Simulation summary

CH3C(C)CCCH3 on Ru(10-11) by optB88-vdW//rev-vdW-DF2 (remark: the same calculation in rev-vdW-DF2 missed its lab check) → formation energy (reference species: CH4(g), H2(g)) 4.18 eV